{"formula": "SnSb3", "sg": "R-3m, no. 166", "case": "-2% uniaxial strain along [11-20]", "xc": "PBEsol", "electronic DOS in a window of about ±0.2 eV centered on the Fermi energy [states/eV per atom]": 0.367, "total energy per atom referenced to zero strain [meV/atom]": 2.126, "uniaxial tensile stress (negative in compression) [GPa]": -1.212}
{"formula": "marcasite FeTe2", "sg": "Pnnm", "xc": "PBEsol", "electronic DOS in a window of about ±0.2 eV centered on the Fermi energy [states/eV per atom]": 0.126}
{"formula": "W3ZrS7Se", "case": "sheet", "xc": "SCAN", "electronic DOS in a window of about ±0.2 eV centered on the Fermi energy [states/eV per atom]": 0.433}
{"formula": "Cr", "sg": "Im-3m", "xc": "r²SCAN", "electronic DOS in a window of about ±0.2 eV centered on the Fermi energy [states/eV per atom]": 0.620, "average electron speed at the Fermi level [10⁵ m/s]": 5.644}